Calculated properties

Compound; Space group; System; Theory; Mean outward shift of the defect site's first shell of neighbours [Å]; Largest shift of a host atom [Å]
TlLa3C; Pm-3m, #221; neutral V(C), simulation box of 35 atoms; r2SCAN meta-GGA; 0.103; 0.149